Simulation summary

crystal, space group, theory, remark, result
stibioclaudetite (AsO₃Sb), "P2₁/c, monoclinic", r²SCAN+D4, -, static dielectric constant ε0 9.1
F₉GaHg₃Sn₂, "P1̄, triclinic", r²SCAN, -, calculated electronic band gap 1.53 eV
As₂LiPt₂Y, "P6₃/mmc, hexagonal", r²SCAN, -, formation energy from the elements -0.99 eV per atom
AgBiLi₂Se₃, "Cc, monoclinic", r²SCAN+rVV10, -, net magnetization 0.00 μB/atom
AsGeNaTe₃, "P3m1, trigonal", r²SCAN, -, electronic contribution to the dielectric constant 25.15
silicon ditelluride, "I4̄2d, tetragonal", r²SCAN+rVV10, -, highest hole effective mass in any crystal direction 0.69 mₑ; splitting between the top two valence bands at the VBM 0.46 eV; minimum interband spacing to the next-higher band over near-edge electron states 0.00 eV; minimum splitting between the top two valence bands near the VBM 0.39 eV
RbBi3O4Cl2, P4/mmm, r²SCAN+rVV10, without LO-TO splitting, top zone-centre optical mode 516 cm^-1
CuYZn, "Imm2, orthorhombic", r²SCAN, -, ρ(300 K) for 8 nm × 8 nm wire from r2SCAN 40.0 micro-ohm cm
AsCuMg, "P4/nmm, tetragonal", HSE06, -, calculated minimum direct energy gap 0.41 eV
ClF₆I₂Ta, "Cc, monoclinic", HSE06, -, calculated electronic band gap 2.39 eV
orthorhombic perovskite yttrium cobaltite, -, r²SCAN+U, -, formation energy from the elements -2.59 eV per atom
GeI₃Na, "Cmc2₁, orthorhombic", r²SCAN, -, electronic contribution to the dielectric constant 5.70